First-principles data

When unstrained Sn (α, Fd-3m) is measured, the band gap is 0.0 eV (0 K). alpha-Sn (under biaxial strain of +2% in the (111) plane) was studied in LDA, where its calculated band gap equals 0.00 eV.

HgGa4P4Te (space group R3m) was studied in HISS, where its calculated band gap equals 0.76 eV.

CaLa$_2$O$_4$ (space group Fd-3m) was studied in r2SCAN, where its calculated band gap equals 4.32 eV.

GaAl3P2As2 (space group Cmm2) was studied in HSE12, where its calculated band gap equals 2.15 eV.

BaSrAg$_2$S$_2$Se (space group Cm) was studied in HSE06, where its calculated band gap equals 1.89 eV.

Within GW (G0W0@HSE06), Ba$_2$LaTaO$_6$ (space group C2/m) (under biaxial strain of -1% in the (001) plane) is found to have a calculated band gap of 5.51 eV.

Within optPBE-vdW, ZrSnO$_4$ (space group C2/m) is found to have a calculated band gap of 3.06 eV.

Ca2Cu4SeO3 (space group Cm) was studied in HSE06, where its calculated band gap equals 0.00 eV.

In5GaAs6 (space group C222) (on the lattice of In5GaSb6) was studied in PBE0 (remark: doubtful: the k-mesh, or the interpolation on it, may be too coarse), where its calculated band gap equals 0.60 eV.

Within r2SCAN, vacancy-ordered double perovskite Rb$_2$PbCl$_6$ (at the lattice parameters of Rb$_2$PoCl$_6$) is found to have a calculated band gap of 1.64 eV.

Within HSE06, Sr$_3$Sn$_2$O$_7$ (space group Cmmm) is found to have a calculated band gap of 3.61 eV.

As measured, Cu5Sn (phase not stated) has a band gap of 0 eV (metallic, no gap). Cu5Sn (space group F-43m) was studied in HSE06, where its calculated band gap equals 0.00 eV.

Within PBEsol, HfZr$_3$Cu$_2$ (space group P4mm) (at the lattice parameters of HfZr$_3$Au$_2$) is found to have a calculated band gap of 0.00 eV.

Na$_2$CdCl$_2$Br$_2$ (space group I4/mmm) was studied in HSE06, where its calculated band gap equals 3.80 eV.

Within mTASK, SrCdH$_2$O$_2$F$_2$ (space group Pm) is found to have a calculated band gap of 5.94 eV.

Within evGW0@r2SCAN, CdMg$_2$S$_2$Se (space group R3m) (P = 2 GPa) is found to have a calculated band gap of 3.22 eV.

YHBrI (space group P63mc) (-1% uniaxial strain along [0001]) was studied in RS-DDH, where its calculated band gap equals 4.56 eV.

Within HSEsol+SOC, In$_4$Al$_3$P$_4$Sb$_3$ (space group R3m) is found to have a calculated band gap of 0.00 eV.

Experiment gives ZnS (zinc blende, F-43m) a band gap of 3.7 eV. 15R-ZnS (space group R3m) was studied in HSEsol (remark: doubtful: a label or description may not fit the structure that was computed), where its calculated band gap equals 3.28 eV.

Within r2SCAN, Sn$_3$Ge$_2$Si$_3$ (space group P3m1) is found to have a calculated band gap of 0.00 eV.

monoclinic As1 F1 Mg1 O4 Sr1 (space group C2/c, No. 15) was studied in HSE06, where its calculated band gap equals 6.20 eV.

Zr$_4$GeSi (space group I422) (under biaxial strain of -1.5% in the (100) plane) was studied in MS-B86bl, where its calculated band gap equals 0.00 eV.

SnGeSe$_4$ (space group C2/m) (under biaxial strain of +1.5% in the (100) plane) was studied in N12-SX, where its calculated band gap equals 0.86 eV.

InNbO$_4$ (space group Cmmm) was studied in MVS, where its calculated band gap equals 2.79 eV.

CoPtNi$_2$N (space group P4/mmm) was studied in PBEsol+DMFT (remark: not the ground state), where its calculated band gap equals 0.00 eV.

Pb$_2$P$_2$Te$_5$ (space group P-3m1) was studied in r2SCAN+rVV10+SOC, where its calculated band gap equals 0.17 eV.

Within vdW-DF2, Sr$_3$Zn$_2$O$_5$ (space group Immm) is found to have a calculated band gap of 0.43 eV.

Within LDA (VWN), CaPt$_3$B (space group P4mm) is found to have a calculated band gap of 0.00 eV.

Mg$_2$CdHgTe$_4$ (space group P3m1) was studied in HSE06, where its calculated band gap equals 1.33 eV.

HfGe$_3$O$_8$ (space group Cmmm) was studied in PBEsol, where its calculated band gap equals 1.85 eV.

Within HSE06, Mg$_4$PdCu (space group I422) is found to have a calculated band gap of 0.00 eV.

V$_3$Ta$_2$MoC$_6$ (space group P4mm) was studied in HSE06, where its calculated band gap equals 0.00 eV.